Calculations on In3AsS6 (space group P-1) with r2SCAN+rVV10 yield a magnetic moment of 0.00 μB/atom.